Within G0W0 from r²SCAN, SrHgSb2O7 (space group P4122) is found to have a calculated minimum direct gap minus fundamental gap from G0W0, excluding exciton binding of 0.36 eV.
cubic Cs2SnBr6 was studied in G0W0 from r²SCAN, where its calculated minimum direct gap minus fundamental gap from G0W0, excluding exciton binding equals 0.02 eV.
Within G0W0 from r²SCAN, SnNbO3F (space group Pna21) is found to have a calculated minimum direct gap minus fundamental gap from G0W0, excluding exciton binding of 0.09 eV.
Within G0W0 from r²SCAN, Li5Mg3GeN5 (space group P1) is found to have a calculated minimum direct gap minus fundamental gap from G0W0, excluding exciton binding of 0.00 eV.
Within G0W0 from r²SCAN, Mg2AlNbO6 (space group R3) is found to have a calculated minimum direct gap minus fundamental gap from G0W0, excluding exciton binding of 0.10 eV.
MgB4O7 (space group Ama2) was studied in G0W0 from r²SCAN, where its calculated minimum direct gap minus fundamental gap from G0W0, excluding exciton binding equals 0.00 eV.
CsBC2O6 (space group I-42d) was studied in G0W0 from r²SCAN, where its calculated minimum direct gap minus fundamental gap from G0W0, excluding exciton binding equals 0.00 eV.
C20H18O2N4 (space group P-1) was studied in G0W0 from r²SCAN, where its calculated minimum direct gap minus fundamental gap from G0W0, excluding exciton binding equals 0.25 eV.
Within G0W0 from r²SCAN, ordered In0.2Al0.8N (space group P21) is found to have a calculated minimum direct gap minus fundamental gap from G0W0, excluding exciton binding of 0.00 eV.
AlO(OH) (space group Pmn21) was studied in G0W0 from r²SCAN, where its calculated minimum direct gap minus fundamental gap from G0W0, excluding exciton binding equals 0.01 eV.
Within G0W0 from r²SCAN, C6ON4Se4 (space group Cm) is found to have a calculated minimum direct gap minus fundamental gap from G0W0, excluding exciton binding of 0.10 eV.
Ba2ZnPdO4 (space group C2/c) was studied in G0W0 from r²SCAN, where its calculated minimum direct gap minus fundamental gap from G0W0, excluding exciton binding equals 0.07 eV.
orthorhombic LaInO3 (space group Pnma) was studied in G0W0 from r²SCAN, where its calculated minimum direct gap minus fundamental gap from G0W0, excluding exciton binding equals 0.00 eV.
Within G0W0 from r²SCAN, tetragonal BaTiO3 (space group P4mm) is found to have a calculated minimum direct gap minus fundamental gap from G0W0, excluding exciton binding of 0.49 eV.
RbSrNbO4 (space group P212121) was studied in G0W0 from r²SCAN, where its calculated minimum direct gap minus fundamental gap from G0W0, excluding exciton binding equals 0.00 eV.